Calculated properties

MS2 predicts that monoclinic In2Ga2AlP5 in C2, monoclinic (ordered, space group C2) has a harmonic mean of the directional hole effective masses of 0.259 m_e.